Computed values

HSE06 gives a (100)-oriented surface of intermetallic PtPd$_{4}$Cu$_{4}$ (space group No. 139) (8.0 Å film) a calculated band gap of 0.00 eV.
r2SCAN predicts that the point defect Cu$_{\mathrm{Rh}}$ in intermetallic Sr$_{3}$Rh$_{4}$Bi$_{4}$ (space group No. 121) (1 in 12) has a density of states within about 0.4 eV of the Fermi level of 0.629 states/eV per atom, a spin polarisation near the Fermi level of 10.97 %, a net spin moment of the cell of 4.192 μB and a largest spin moment on one atom of 0.411 μB.
SevenNet-0 (machine-learned potential) predicts that a neutral Ag-on-In antisite in Ni4AgIn (space group F-43m) (24-atom cell, from the pure elements) has a formation energy of 0.69 eV.
MS-B86bl gives a (001)-oriented surface of intermetallic FePt$_{2}$ (space group No. 139) (5.7 Å film) a calculated band gap of 0.00 eV.